| Formula | System | Theory | Remark | Distance from Mg to its nearest atom [Å] |
|---|---|---|---|---|
| excess Mg atom in BPSG with B:P:Si = 3:2:14 | total cell charge +1, mean over cells of the lowest-energy site | r2SCAN | this method missed its lab check; the glass is a bond-switching model; charge or spin leaves the guest in some cells; an electronic state is unsure | 1.89 |